Simulation summary

sinoite (disilicon dinitride oxide), interstitial In, ground-state configuration along the migration path | r2SCAN (remark: not checked against measurements) | lowest principal value of the elastic dipole (positive if it expands the crystal) (charge +1, Fermi level at the valence band top) 7.5 eV | middle principal value of the elastic dipole (positive if it expands the crystal) (charge +1, Fermi level at the valence band top) 9.4 eV | highest principal value of the elastic dipole (positive if it expands the crystal) (charge +1, Fermi level at the valence band top) 14.3 eV
gaseous P(CF3)3⁻, doublet, anion of: tris(trifluoromethyl)phosphine | ωB97X-D3(BJ) | zero-point energy 1.139 eV
a-InGaZnO₄, In atom (bonded to 5 O at 2.00 to 2.38 Å), quenched structure 3, no defects | r2SCAN with semicore states (remark: such values missed their lab check, which had only other elements; a learned potential made the glass) | quadrupole coupling C_Q of ¹¹⁵In 242 MHz
the gas-phase protolysis Rh(acac)3 + HI → Rh(acac)2I + Hacac, Hacac: acetylacetone (enol), acac: acetylacetonate | ωB97M-V//ωB97X-D3(BJ) | Eckart tunneling factor at the highest transition state (100 °C) 1 | Eckart tunneling factor at the highest transition state (200 °C) 1 | Eckart tunneling factor at the highest transition state (300 °C) 1 | Eckart tunneling factor at the highest transition state (400 °C) 1
fluorinated bixbyite In₂O₃(111) with 3.4 F/nm², reaction In* + NH3(g) → In(NH3)* at a top In atom (originally bonded to 3 O and 3 F), lateral cell area of 1.78 nm² | rev-vdW-DF2//r2SCAN+rVV10 (remark: not checked against measurements; a state may be metastable) | reaction energy of the ligand's uptake -0.71 eV
gas-phase reaction SiBr₄ + HI → SiBr₃I + HBr | ωB97X-D3(BJ) | Si-I distance (new bond in the first product) 2.39 Å | Si-I Mayer bond order (new bond in the first product) 1.25 | Hirshfeld charge on the Si in the first product 0.23 e | H-Br distance (new bond in the second product) 1.42 Å | H-Br Mayer bond order (new bond in the second product) 0.99
amorphous In-Ga-Zn oxide (In:Ga:Zn = 1:1:4), Zn atom (neighbours O at 2.02, 2.04, 2.08, 2.13, 2.35 and 2.36 Å; nearest metal Zn at 2.71 Å; 2.47 Å from the defect) at interstitial H (charge +1; as a hydroxyl; nearest metals Zn at 2.4 Å, Zn at 2.4 Å, Zn at 2.5 Å, Zn at 2.7 Å and Zn at 2.8 Å) | HSE06 ΔSCF on r2SCAN geometries (remark: not checked against measurements; a learned potential made the glass; without the cell's charged background, about 0.2 eV higher per unit of positive charge) | core-level Zn 2p binding-energy shift (relative to its element's mean in the defect-free film) -0.40 eV
β-Si₃N₄(0001) functionalized with NH₂ at 6.0/nm² and NH at 6.0/nm², band of the rock of NH2 bonded to two Si (one mode per cell) at the reacting site after the step N-MoCl4* + NH3 → N-MoCl3(NH2)* + HCl (earlier: MoCl5 binds at N-H and loses Cl as HCl; one surface proton had also moved), lateral cell size 1.5 nm² | r2SCAN+rVV10 (remark: not checked against measurements; the product may have lower forms; less sure, as it couples to atoms that were held) | infrared intensity (per cell, field normal to the surface) 2.3 km/mol
anatase TiO2 with 2 Al for Ti and 2 Cl for O in 8 formula units, lowest arrangement found, stress-free, space group P-1, the ideal anatase cell's axes a ≤ b | r2SCAN+rVV10 (remark: this method missed its lab check) | soft-mode frequency along a 288 cm-1 | soft-mode frequency along b 190 cm-1 | soft-mode frequency along c 175 cm-1 | soft-mode share of the ionic permittivity along a 0.40 | soft-mode share of the ionic permittivity along b 0.12 | soft-mode share of the ionic permittivity along c 0.21
polar o-ZrO₂ co-doped on the cation sublattice with Sc (6.25%) and Nb (6.25%), cell relaxed to zero stress, single Zr₂₈Sc₂Nb₂O₆₄ SQS, all units switched together through Pbcm, oxygen penetrating the cation planes | HSE06 on r2SCAN+rVV10 geometries (remark: not checked against measurements) | switching barrier 154.6 meV per formula unit
BH₂OH(a) → BH₂(a) + OH(a) on the tungsten (110) surface | harmonic transition-state theory on optB88-vdW//rev-vdW-DF2 (remark: the same calculation in rev-vdW-DF2 missed its lab check on barriers) | log10 of the forward rate constant in s⁻¹ (200 °C) 6.9 | log10 of the forward rate constant in s⁻¹ (300 °C) 8.1 | log10 of the forward rate constant in s⁻¹ (400 °C) 8.9 | log10 of the backward rate constant in s⁻¹ (300 °C, per site at unit coverages) 5.3 | log10 of the reaction probability per collision from the gas (300 °C) 0.0
subsurface interstitial H under the ferromagnetic Ni(111) surface, 2.1 H/nm², most stable site at depth ≤ 2.15 Å | rev-vdW-DF2 | vibrational frequency of H in the fixed host (lowest of three modes) 706 cm⁻¹ | vibrational frequency of H in the fixed host (middle of three modes) 853 cm⁻¹ | vibrational frequency of H in the fixed host (highest of three modes) 855 cm⁻¹
gaseous TaCl3, name: tantalum trichloride | r2SCAN-D4//ωB97X-D3(BJ) (remark: a ground state's spin is unsure) | electronic energy of the triplet relative to the singlet 0.03 eV
OH-covered Cu₂O(100) (5.6 bridging OH per nm²), a model for native Cu oxide, reaction O-H* + Ru(tmm)(CO)3 → O-Ru(CO)3(tmm·H)* (Ru(tmm)(CO)3 = tricarbonyl(trimethylenemethane)ruthenium) at a full inhibitor layer of ethanol (bound by EtOH + OH* → C2H5O* + H2O; 5.6 per nm²), less one molecule per cell,, lateral cell area: 1.43 nm² | r2SCAN+rVV10 | Bader charge of the reacting O atom at the transition state -1.11 e | Bader charge of the reacting H atom at the transition state 0.45 e | Bader charge of the reacting Ru atom at the transition state 1.02 e | Bader charge of the reacting C atom at the transition state -0.18 e
reaction Ru(EtCp)(dmpd)* + O* → Ru(CH3C(CH)CHC(CH2)CH3)(EtCp)* + OH* on Ru(10-15), dmpd: 2,4-dimethylpentadienyl | harmonic transition-state theory on r2SCAN+rVV10//rev-vdW-DF2 (remark: the same calculation in rev-vdW-DF2 missed its lab check on barriers) | log10 of the backward rate constant in s⁻¹ (300 °C, per site at unit coverages) 1.9
C (Fd-3m), Mo on C's site, neutral, 2 unpaired electrons, 1e20 defects/cm³ | r2SCAN + T-matrix and Boltzmann transport (remark: this method missed its lab check; leaves out scattering by the defect's spin or reorientation) | lattice thermal conductivity at 300 K (free paths limited by boundaries to 20 nm) 60.9 W/(m K) | lattice thermal conductivity at 300 K (free paths limited by boundaries to 100 nm) 159 W/(m K) | lattice thermal conductivity at 300 K (free paths limited by boundaries to 1000 nm) 289 W/(m K)
4H-silicon carbide, interstitial H adjacent to interstitial N, polytype 4H, total charge Q = +1, local symmetry Cs | RPBE at r2SCAN's lattice | bond length H-C (at the defect) 1.103 Å | bond length N-C (at the defect) 1.361 Å
alpha-AlF3 (R-3c), interstitial B | HSE06 (remark: a lower state may be missing; this method missed its lab check) | highest stable charge 3 e | lowest stable charge -1 e
dicobalt hexacarbonyl tert-butylacetylene adsorbed on α-cristobalite SiO2(101) with 4.9 Si-CH3 per nm², coverage 0.61 per nm², intact | ωB97M-V//r2SCAN+rVV10 (remark: not checked against measurements) | adsorption energy (negative if bound) -0.64 eV
monoclinic hafnia, interstitial C, charge -1, spin 1/2, about C1 symmetry, nucleus: Hf with 7 O at 2.11 to 2.31 Å and 1 C at 2.17 Å, 2.17 Å from the atom with the most spin | r2SCAN on HSE06 geometries (remark: this charge is never the stable one) | net spin on the atom (in its Voronoi cell) 0.021 electrons
CH₃* dissociation to CH₂* and H* on the Mo(110) surface at a precoverage of 5.3 CH₃ nm⁻², simulation cell of 1.12 nm² in the surface plane | harmonic transition-state theory on rev-vdW-DF2 (remark: this method missed its lab check on clean surfaces' barriers) | log10 of the forward rate constant in s⁻¹ (200 °C) 8.8 | log10 of the forward rate constant in s⁻¹ (300 °C) 9.6 | log10 of the forward rate constant in s⁻¹ (400 °C) 10.1
the gas-phase dissociation Ru(OMe)2⁺ → Ru(OMe) + OCH3⁺ (rearranged) | ωB97M-V//ωB97X-D3(BJ) (remark: not checked against measurements; a ground state's spin is unsure) | dissociation energy at 0 K 2.78 eV
SiClCH₂CHCH₂ on Si-terminated RhSi(011) (MnP prototype, axes b < a < c) | rev-vdW-DF2 (remark: this method missed its lab check) | formation energy (against CH4(g), SiH4(g), HCl(g) and H2(g)) 0.31 eV
adsorbate-free Rh (111) facet, C atom (in C2H5Zn; bonded to 2 H, C and Zn) of reacted ZnEt2 (split into C2H5Zn (on Rh) and C2H5 (on Rh)), adsorption density 1.01 nm⁻² | RPBE ΔSCF on r2SCAN+rVV10 geometries (remark: not checked against measurements; other products may be lower; a charge-transfer final state, so the main line may lie higher) | core-level C 1s binding-energy shift (relative to C bonded to 2 H, C and Zn in gaseous ZnEt2, after adding the adsorbate-free surface's work function) -1.36 eV